First-principles data

Calculations on orthorhombic TiNiSi (+2% uniaxial strain along [100]) with PBEsol yield a D(E) averaged from about 0.4 eV below to about 0.4 eV above E_F of 0.532 states/eV per atom, a strain energy E_s of 3.527 meV/atom and a uniaxial normal stress (compression negative) of 4.600 GPa.
With AM05, we obtain for triclinic Hf₂Zr₂RuRh₃ [P1, No. 1] a D(E) averaged from about 0.4 eV below to about 0.4 eV above E_F of 0.498 states/eV per atom.
Calculations on trigonal GeSi₁₀C₅ [P3m1, No. 156] (at 8 GPa) with r²SCAN yield a D(E) averaged from about 0.4 eV below to about 0.4 eV above E_F of 0.229 states/eV per atom.
Calculations on Sr2CuNiO3Se [P4/nmm] with vdW-DF-C09 yield a D(E) averaged from about 0.4 eV below to about 0.4 eV above E_F of 0.455 states/eV per atom, a near-E_F spin polarization of 1.58 % and a largest local magnetic moment (spin contribution) of 0.793 Bohr magnetons.
With r²SCAN, we obtain for orthorhombic MgLaPtIn₃ [Pmma, No. 51] (-4.5% biaxial strain in the (001) plane) a D(E) averaged from about 0.4 eV below to about 0.4 eV above E_F of 0.316 states/eV per atom, a strain energy E_s of 51.00 meV/atom and an average in-plane stress (tensile positive) of -7.848 GPa.
With PBEsol, we obtain for orthorhombic TiAl₃Cu₁₂ [Fmm2, No. 42] (-0.5% uniaxial strain along [100]) a D(E) averaged from about 0.4 eV below to about 0.4 eV above E_F of 0.314 states/eV per atom, a strain energy E_s of 0.260 meV/atom and a uniaxial normal stress (compression negative) of -1.195 GPa.
Calculations on TaMo3S7Se [Cm] with rVV10 yield a D(E) averaged from about 0.4 eV below to about 0.4 eV above E_F of 0.302 states/eV per atom.
Calculations on HfTi3N2 [Imma] with r²SCAN yield a D(E) averaged from about 0.4 eV below to about 0.4 eV above E_F of 0.456 states/eV per atom.
With OFR2, we obtain for orthorhombic HfBi₂ [Pnma, No. 62] a D(E) averaged from about 0.4 eV below to about 0.4 eV above E_F of 0.309 states/eV per atom.
Calculations on orthorhombic ZrCoGe [Pnma, No. 62] with AM05 yield a D(E) averaged from about 0.4 eV below to about 0.4 eV above E_F of 0.727 states/eV per atom.
With r2SCAN-L, we obtain for monoclinic Cu₄NiSi₂S₇ [C2, No. 5] (at 3 GPa) a D(E) averaged from about 0.4 eV below to about 0.4 eV above E_F of 0.382 states/eV per atom, a near-E_F spin polarization of -17.88 % and a largest local magnetic moment (spin contribution) of 1.050 Bohr magnetons.
Calculations on Sr3Pd3Ga2Sn [Imm2] with optB88-vdW yield a D(E) averaged from about 0.4 eV below to about 0.4 eV above E_F of 0.494 states/eV per atom.
Calculations on rhombohedral TaSnSi₄CGe₅ [R3, No. 146] with LDA yield a D(E) averaged from about 0.4 eV below to about 0.4 eV above E_F of 0.429 states/eV per atom.
With HSE06+D3(BJ), we obtain for Pt5SSe8Te [P3m1] (+2% biaxial strain in the (0001) plane, other dimensions held) (remark: doubtful) a D(E) averaged from about 0.4 eV below to about 0.4 eV above E_F of 0.219 states/eV per atom.
With r2SCAN+D3(BJ), we obtain for rhombohedral Sb₃AsS₃ [R-3m, No. 166] a D(E) averaged from about 0.4 eV below to about 0.4 eV above E_F of 0.090 states/eV per atom.
With r²SCAN, we obtain for monoclinic AlTeS [P2₁/c, No. 14] (+3% shear strain between [010] and [001]) (remark: doubtful) a D(E) averaged from about 0.4 eV below to about 0.4 eV above E_F of 0.197 states/eV per atom.
With r²SCAN, we obtain for trigonal ordered Hf₀.₂₅Zr₀.₇₅P [P-3m1, No. 164] (+3.38% shear strain between [11-20] and [1-100]) a D(E) averaged from about 0.4 eV below to about 0.4 eV above E_F of 0.294 states/eV per atom, a strain energy E_s of 4.415 meV/atom and a shear stress component of 2.268 GPa.
Calculations on trigonal Sn₅SiGe₆ [P3m1, No. 156] with MS-B86bl yield a D(E) averaged from about 0.4 eV below to about 0.4 eV above E_F of 0.067 states/eV per atom.
With HSE06, we obtain for trigonal TaMoCo₄ [P-3m1, No. 164] a D(E) averaged from about 0.4 eV below to about 0.4 eV above E_F of 0.487 states/eV per atom, a near-E_F spin polarization of -13.00 % and a largest local magnetic moment (spin contribution) of 2.221 Bohr magnetons.
With r²SCAN, we obtain for hexagonal V₅Ni [P6₃/mmc, No. 194] (+1.8% shear strain between [1-100] and [0001]) a D(E) averaged from about 0.4 eV below to about 0.4 eV above E_F of 1.130 states/eV per atom, a strain energy E_s of 0.949 meV/atom and a shear stress component of 1.290 GPa.
With PBEsol, we obtain for orthorhombic TiVO₄ [Pmc2₁, No. 26] (+0.75% biaxial strain in the (001) plane) a D(E) averaged from about 0.4 eV below to about 0.4 eV above E_F of 0.237 states/eV per atom, a near-E_F spin polarization of 69.42 %, a largest local magnetic moment (spin contribution) of 0.961 Bohr magnetons, a strain energy E_s of 0.890 meV/atom and an average in-plane stress (tensile positive) of 1.417 GPa.
With v2-sregTM, we obtain for monoclinic Co₂Ni₃Pt₃Al₄ [Pm, No. 6] (at 10 GPa) a D(E) averaged from about 0.4 eV below to about 0.4 eV above E_F of 0.665 states/eV per atom, a near-E_F spin polarization of -26.49 % and a largest local magnetic moment (spin contribution) of 1.441 Bohr magnetons.
Calculations on Cs2CrClBr5 [I4mm] (spins ferromagnetic) with MGGAC yield a D(E) averaged from about 0.4 eV below to about 0.4 eV above E_F of 1.131 states/eV per atom, a near-E_F spin polarization of 41.37 % and a largest local magnetic moment (spin contribution) of 2.818 Bohr magnetons.
Calculations on trigonal ordered TiS₀.₂Se₁.₈ [P3m1, No. 156] with LDA yield a D(E) averaged from about 0.4 eV below to about 0.4 eV above E_F of 0.403 states/eV per atom.
With r²SCAN, we obtain for monoclinic CoNi₂Cu₃Al₆ [Pm, No. 6] a D(E) averaged from about 0.4 eV below to about 0.4 eV above E_F of 0.267 states/eV per atom, a near-E_F spin polarization of -2.61 % and a largest local magnetic moment (spin contribution) of 0.791 Bohr magnetons.
Calculations on monoclinic Sn₂Cu₅S₇ [C2, No. 5] (-1.2% biaxial strain in the (100) plane) with r²SCAN yield a D(E) averaged from about 0.4 eV below to about 0.4 eV above E_F of 0.366 states/eV per atom, a strain energy E_s of 1.814 meV/atom and an average in-plane stress (tensile positive) of -1.143 GPa.
Calculations on tetragonal Ta₄MoSi₃ [I4/mcm, No. 140] with mBEEF yield a D(E) averaged from about 0.4 eV below to about 0.4 eV above E_F of 0.536 states/eV per atom.
With LAK, we obtain for tetragonal MgIr₂O₆ [P4₂/mnm, No. 136] a D(E) averaged from about 0.4 eV below to about 0.4 eV above E_F of 0.471 states/eV per atom.
Calculations on trigonal PdNi₆Cu₃Sn₂ [P-3m1, No. 164] with SOGGA yield a D(E) averaged from about 0.4 eV below to about 0.4 eV above E_F of 0.750 states/eV per atom.
Calculations on monoclinic AuCd₅ [P2₁/m, No. 11] with PBEsol yield a D(E) averaged from about 0.4 eV below to about 0.4 eV above E_F of 0.293 states/eV per atom.
Calculations on tetragonal Ag₁₂NiIn₃ [P4/mmm, No. 123] with SOGGA yield a D(E) averaged from about 0.4 eV below to about 0.4 eV above E_F of 0.352 states/eV per atom.
With PBEsol, we obtain for tetragonal Hf₃NbO₈ [P-4m2, No. 115] (remark: doubtful: the average over energy may be far from the value at the Fermi level itself, and can even change the other way) a D(E) averaged from about 0.4 eV below to about 0.4 eV above E_F of 0.295 states/eV per atom.